Calculated properties

Q: What does HSE12 give for CaNi2AlGa [F222]?
A: The calculated band-gap energy is 0.00 eV.

Task: estimate the r2SCAN meta-GGA result for the (001) surface of Mg-Pd-Ga compound Mg$_2$Pd$_2$Ga$_3$ [C2/m] (slab thickness = 12.4 Å).
Answer: calculated band-gap energy 0.00 eV

Q: What does SG4 give for the Zr-Rh-Cu-Zn compound ZrRhCuZn [F222]?
A: The calculated band-gap energy is 0.00 eV.

Q: What does HSE12s give for Na$_3$GaH$_6$ (sodium gallium hydride) [Fm-3m]?
A: The calculated band-gap energy is 1.86 eV.

Task: estimate the HSE12s result for the (100) surface of Mg-Zr-Rh compound MgZrRh [P4/nmm] (slab thickness = 6.5 Å).
Answer: calculated band-gap energy 0.00 eV

Task: estimate the HISS result for NaCuBrI [P3m1].
Answer: calculated band-gap energy 3.42 eV

Task: estimate the r²SCAN+rVV10 result for the (001) surface of YFeF6 [Fm-3m] (8.2 Å film).
Answer: calculated band-gap energy 2.44 eV

Task: estimate the HSE06 hybrid DFT result for Nb$_4$Mn$_4$Ni$_4$AlGa$_3$ [P-43m].
Answer: calculated band-gap energy 0.00 eV

Task: estimate the vdW-DF-C09 result for LaCuS$_2$ (lanthanum copper sulfide) [Pnma].
Answer: calculated band-gap energy 1.77 eV

Task: estimate the HSEsol result for the Nb-V-Mn compound NbV$_4$Mn$_5$ [P4/mmm].
Answer: calculated band-gap energy 0.00 eV

Task: estimate the PBEsol+DMFT result for the (010) surface of RhPtGe2 [Pmn21] (5.5 Å film).
Answer: calculated band-gap energy 0.00 eV

Q: What does HISS+SOC give for the (100) surface of Ta-Cr compound Ta$_5$Cr [Cmmm] (slab thickness = 9.2 Å)?
A: The calculated band-gap energy is 0.00 eV.

Task: estimate the rev-vdW-DF2 result for the (0001) surface of Pd-In compound Pd$_3$In [P6$_3$/mmc] (slab thickness = 15.9 Å).
Answer: calculated band-gap energy 0.00 eV

Q: What does PBEsol+DMFT give for the Hf-Fe-Co-Zn compound Hf$_8$FeCoZn$_2$ [I4/mmm]?
A: The calculated band-gap energy is 0.00 eV.

Q: What does r²SCAN+SOC give for the (11-20) surface of Au-Sn-Bi compound Au$_2$SnBi [P-6m2] (slab thickness = 8.9 Å)?
A: The calculated band-gap energy is 0.00 eV.

Task: estimate the r2SCAN meta-GGA result for a slab cut parallel to the (110) plane of Ag-Al compound Ag$_3$Al$_7$ (film thickness ~12 Å, {551}-oriented with respect to the parent cubic axes, Sn in place of the outermost Al).
Answer: calculated band-gap energy 0.00 eV